Computed values

Ge–H bond scission by HF2⁻(aq) in the Ge(GeH3)(OH)2-H cluster model of germanium, 3 added explicit waters, c(etchant) = 1 mol/L, along the associative path by r²SCAN-D4/SMD//B3LYP-D4 (remark: this method missed its lab check; ωB97M-V's barriers for Ge and SiGe are far above those from measured etch rates) => effective activation Gibbs energy at 25 °C (maximum rise above the lowest preceding minimum, reactants included) 91.7 kJ mol⁻¹, log10 of the reaction rate per bond in 1/s from the Eyring equation at 25 °C with 1 M etchant -3.3
aqueous-phase rupture of the Ge–N linkage in Ge(OH)3-NHGe(OH)3, a molecular model of surface-oxidised germanium nitride, by H2O2 whose O–O bond stays unbroken, 3 added explicit waters, c(etchant) = 1 mol/L, along the associative path by r²SCAN-D4/SMD//B3LYP-D4 (remark: this method missed its lab check) => effective activation Gibbs energy at 25 °C (maximum rise above the lowest preceding minimum, reactants included) 33.3 kJ mol⁻¹, log10 of the reaction rate per bond in 1/s from the Eyring equation at 25 °C with 1 M etchant 7.0
combined attack of HF and H3O⁺ on an Y(OH)F(H2O)-OY(OH)2(H2O) cluster representing Y2O3 with Y–O bond rupture in aqueous medium, explicit solvation by 3 extra waters, 1 molar etchant in preassociated form, bond from metal to entering group formed first by PBE0-D3(BJ)/SMD//B3LYP-D4 (remark: this method missed its lab check; rough, as its top isn't a saddle; the metal has fewer neighbors than in many solids, so may react far more easily than its film; the metal may hold too few waters; ωB97M-V's barriers on metals are below measured ones; forms with a further bridge, which can be much lower, were left out) => effective activation Gibbs energy at 25 °C (maximum rise above the lowest preceding minimum, reactants included) 39.7 kJ mol⁻¹, log10 of the reaction rate per bond in 1/s from the Eyring equation at 25 °C with the preassociated etchant complex at 1 M 5.8
oxidation reaction between aqueous ethaneperoxoic acid and the germanium-silicon bond of Ge(OSiH3)3-SiH3 (cluster representation of SiGe with its native oxide on top), explicit solvation by 3 extra waters, 1 molar etchant, oxidation in more than one elementary step by ωB97M-V/C-PCM//B3LYP-D4 (remark: this method missed its lab check; ωB97M-V's barriers for Ge and SiGe are far above those from measured etch rates) => effective activation Gibbs energy at 25 °C (maximum rise above the lowest preceding minimum, reactants included) 59.6 kJ mol⁻¹, log10 of the reaction rate per bond in 1/s from the Eyring equation at 25 °C with 1 M etchant 2.4
Si(OH)3–OSi(OH)3 + H2O (aqueous Si–O cleavage, SiO2 cluster model), associative reaction in pure water with 3 more waters included explicitly, alternative to the lowest route found by LC-ωPBE-D3(BJ)/SMD//B3LYP-D4 (remark: this method missed its lab check) => effective activation Gibbs energy at 25 °C (maximum rise above the lowest preceding minimum, reactants included) 78.9 kJ mol⁻¹
the aqueous cleavage of the Si-Ge bond of SiF3-GeH3 (a cluster model of SiGe) by OH⁻, 3 further explicit waters, etchant at 1 mol/L, associative path by ωB97M-V/SMD//B3LYP-D4 (remark: this method missed its lab check; ωB97M-V's barriers for Ge and SiGe are far above those from measured etch rates) => effective activation Gibbs energy at 25 °C (maximum rise above the lowest preceding minimum, reactants included) 50.4 kJ mol⁻¹, log10 of the reaction rate per bond in 1/s from the Eyring equation at 25 °C with 1 M etchant 4.0
reaction of the silicon oxynitride model cluster Si(NH2)(OH)2-OSiH3 with H3PO4 in water to break the Si–O bond, 3 added explicit waters, c(etchant) = 1 mol/L, along the associative path by LC-ωPBE-D3(BJ)/SMD//B3LYP-D4 (remark: this method missed its lab check; probably overstates the barrier, as another protonated group would leave first) => effective activation Gibbs energy at 25 °C (maximum rise above the lowest preceding minimum, reactants included) 68.8 kJ mol⁻¹, log10 of the reaction rate per bond in 1/s from the Eyring equation at 25 °C with 1 M etchant 0.7
the aqueous cleavage of the Si-N bond of Si(CH3)(NH2)2-NHSiH3 (a cluster model of SiCN) by HF2⁻, 3 further explicit waters, etchant at 1 mol/L, associative path by ωB97M-V/SMD//B3LYP-D4 (remark: this method missed its lab check; probably overstates the barrier, as another protonated group would leave first; ωB97M-V's Si-N barriers are far below those from measured etch rates) => effective activation Gibbs energy at 25 °C (maximum rise above the lowest preceding minimum, reactants included) 78.6 kJ mol⁻¹, log10 of the reaction rate per bond in 1/s from the Eyring equation at 25 °C with 1 M etchant -1.0, Eyring log(k2/M⁻¹ s⁻¹) per bond at 25 °C and infinite dilution 3.6
breaking of the silicon-silicon bond in Si(OH)3-SiH3 (a molecular model of silicon) by HF under aqueous conditions, 2 added explicit waters, c(etchant) = 1 mol/L, along the associative path by PBE0-D3(BJ)/SMD//B3LYP-D4 (remark: this method missed its lab check) => effective activation Gibbs energy at 25 °C (maximum rise above the lowest preceding minimum, reactants included) 85.4 kJ mol⁻¹, log10 of the reaction rate per bond in 1/s from the Eyring equation at 25 °C with 1 M etchant -2.2
cleavage of the Si–F bond in the Si(SiH3)3–F cluster model of halogen-etched silicon by OH⁻ in aqueous solution, 2 added explicit waters, c(etchant) = 1 mol/L, along the associative path by ωB97M-V/SMD//B3LYP-D4 (remark: this method missed its lab check; rough, as its top isn't a saddle) => effective activation Gibbs energy at 25 °C (maximum rise above the lowest preceding minimum, reactants included) 33.4 kJ mol⁻¹, log10 of the reaction rate per bond in 1/s from the Eyring equation at 25 °C with 1 M etchant 6.9
neutral Si–N hydrolysis of Si(NH2)2F-NHSiH3 (Si3N4 cluster model) in water, +6 explicit H2O, pure H2O, associative by ωB97M-V/C-PCM//B3LYP-D4 (remark: this method missed its lab check; ωB97M-V's Si-N barriers are far below those from measured etch rates) => effective activation Gibbs energy at 25 °C (maximum rise above the lowest preceding minimum, reactants included) 65.1 kJ mol⁻¹, log10 of the pseudo-first-order Eyring rate constant per bond in s⁻¹ at 25 °C in pure water 1.4
the aqueous cleavage of the Si-C bond of Si(OH)3-CH3 (a cluster model of a low-k organosilicate) by H3PO4, 3 further explicit waters, etchant at 1 mol/L, dissociative path by LC-ωPBE-D3(BJ)/SMD//B3LYP-D4 (remark: this method missed its lab check) => effective activation Gibbs energy at 25 °C (maximum rise above the lowest preceding minimum, reactants included) 171.1 kJ mol⁻¹, log10 of the reaction rate per bond in 1/s from the Eyring equation at 25 °C with 1 M etchant -17.2
aqueous cleavage of the Si-O bond of SiH3-OSiH3 (a cluster model of hydrogen silsesquioxane) by acid hydrolysis with H3O⁺, 3 added explicit waters, c(etchant) = 1 mol/L, along the associative path by PBE0-D3(BJ)/SMD//B3LYP-D4 (remark: this method missed its lab check; probably too high, as the hydronium must stay beside the bond) => effective activation Gibbs energy at 25 °C (maximum rise above the lowest preceding minimum, reactants included) 71.5 kJ mol⁻¹, log10 of the reaction rate per bond in 1/s from the Eyring equation at 25 °C with 1 M etchant 0.3
Si-N bond breaking by OH⁻(aq) in SiCN modeled as a Si(OH)3-NHSi(CH3)3 cluster, 1 M etchant, 3 more waters treated explicitly, associative channel, distinct from the lowest-lying path found by LC-ωPBE-D3(BJ)/SMD//B3LYP-D4 (remark: this method missed its lab check; ωB97M-V's Si-N barriers are far below those from measured etch rates) => effective activation Gibbs energy at 25 °C (maximum rise above the lowest preceding minimum, reactants included) 58.8 kJ mol⁻¹
reaction of HCl with Ge(OH)3–OGeH3 (model compound for GeO2) that cleaves the Ge–O linkage in aqueous solution, extra explicit H2O: 3, etchant: 1 mol/L, preassociated, mechanism: associative by r²SCAN-D4/SMD//B3LYP-D4 (remark: this method missed its lab check) => effective activation Gibbs energy at 25 °C (maximum rise above the lowest preceding minimum, reactants included) 31.5 kJ mol⁻¹, log10 of the reaction rate per bond in 1/s from the Eyring equation at 25 °C with the preassociated etchant complex at 1 M 7.3
aqueous-phase rupture of the Ge–O linkage in Ge(OH)3-OGe(OH)3, a cluster mimicking GeO2, by a pair of HF molecules, extra explicit H2O: 3, etchant: 1 mol/L, preassociated, mechanism: associative by r²SCAN-D4/SMD//B3LYP-D4 (remark: this method missed its lab check) => effective activation Gibbs energy at 25 °C (maximum rise above the lowest preceding minimum, reactants included) 20.5 kJ mol⁻¹, log10 of the reaction rate per bond in 1/s from the Eyring equation at 25 °C with the preassociated etchant complex at 1 M 9.2
cleavage of the Si–Si bond in the Si cluster model Si(OH)3-SiH3 by aqueous F⁻, 6 added explicit waters, c(etchant) = 1 mol/L, along the associative path by ωB97M-V/C-PCM//B3LYP-D4 (remark: this method missed its lab check) => effective activation Gibbs energy at 25 °C (maximum rise above the lowest preceding minimum, reactants included) 39.6 kJ mol⁻¹, log10 of the reaction rate per bond in 1/s from the Eyring equation at 25 °C with 1 M etchant 5.9
oxidation of Si(SiH3)2(OH)-SiH3 (a cluster analogue of silicon) at its Si-Si linkage by H2O2 plus HF in aqueous media, 3 further explicit waters, etchant at 1 mol/L, its parts already together, an alternative to the lowest path found, multistep oxidation by LC-ωPBE-D3(BJ)/SMD//B3LYP-D4 (remark: this method missed its lab check) => effective activation Gibbs energy at 25 °C (maximum rise above the lowest preceding minimum, reactants included) 121.7 kJ mol⁻¹
the aqueous cleavage of the Al-O bond of Al(OH)2(H2O)-OSi(OH)3 (a cluster model of a silicate of Al) by oxalic acid, 3 further explicit waters, etchant at 1 mol/L, a path on which the metal first binds the new group by ωB97M-V/SMD//B3LYP-D4 (remark: this method missed its lab check; the metal has fewer neighbors than in many solids, so may react far more easily than its film; the metal may hold too few waters; ωB97M-V's barriers on metals are below measured ones; forms with a further bridge, which can be much lower, were left out) => effective activation Gibbs energy at 25 °C (maximum rise above the lowest preceding minimum, reactants included) 56.9 kJ mol⁻¹, log10 of the reaction rate per bond in 1/s from the Eyring equation at 25 °C with 1 M etchant 2.8
Si–Si bond cleavage in the silicon cluster model Si(SiH3)2(OH)-SiH3 by HF2⁻ in the presence of NH4⁺ in aqueous solution, microsolvated by 3 additional H2O, c(preassociated etchant) = 1 mol/L, competing associative path, not the lowest path found by r²SCAN-D4/SMD//B3LYP-D4 (remark: this method missed its lab check; rough, as a constrained structure stands in for a saddle) => effective activation Gibbs energy at 25 °C (maximum rise above the lowest preceding minimum, reactants included) 82.8 kJ mol⁻¹
HF2⁻-mediated Si–N bond breaking in the SiF3-N(SiH3)2 cluster model of silicon nitride in water, 1 M etchant, 3 more waters treated explicitly, associative channel, distinct from the lowest-lying path found by DLPNO-CCSD(T)/CBS//B3LYP-D4 plus ωB97M-V/SMD solvation (remark: this method missed its lab check; rough, as a constrained structure stands in for a saddle; ωB97M-V's Si-N barriers are far below those from measured etch rates) => effective activation Gibbs energy at 25 °C (maximum rise above the lowest preceding minimum, reactants included) 43.5 kJ mol⁻¹
reaction of HCl with Ga(OH)F(H2O)–OGa(OH)2(H2O) (model compound for Ga2O3) that cleaves the Ga–O linkage in aqueous solution, explicit solvation by 3 extra waters, 1 molar etchant in preassociated form, bond from metal to entering group formed first by r²SCAN-D4/SMD//B3LYP-D4 (remark: this method missed its lab check; the metal has fewer neighbors than in many solids, so may react far more easily than its film; the metal may hold too few waters; ωB97M-V's barriers on metals are below measured ones; forms with a further bridge, which can be much lower, were left out) => effective activation Gibbs energy at 25 °C (maximum rise above the lowest preceding minimum, reactants included) 40.3 kJ mol⁻¹, log10 of the reaction rate per bond in 1/s from the Eyring equation at 25 °C with the preassociated etchant complex at 1 M 5.7
the aqueous cleavage of the Si-Si bond of Si(SiH3)2(OH)-SiH3 (a cluster model of silicon) by water (helped by H3PO4), 3 further explicit waters, etchant at 1 mol/L, direct path with no adduct by r²SCAN-D4/SMD//B3LYP-D4 (remark: this method missed its lab check) => effective activation Gibbs energy at 25 °C (maximum rise above the lowest preceding minimum, reactants included) 118.9 kJ mol⁻¹, log10 of the reaction rate per bond in 1/s from the Eyring equation at 25 °C with 1 M etchant -8.0
Si–H bond cleavage in the silicon cluster model SiH(SiH3)2-H by OH⁻ in aqueous solution, 2 added explicit waters, c(etchant) = 1 mol/L, along the associative path by r²SCAN-D4/SMD//B3LYP-D4 (remark: this method missed its lab check; rough, as its top isn't a saddle) => effective activation Gibbs energy at 25 °C (maximum rise above the lowest preceding minimum, reactants included) 58.2 kJ mol⁻¹, log10 of the reaction rate per bond in 1/s from the Eyring equation at 25 °C with 1 M etchant 2.6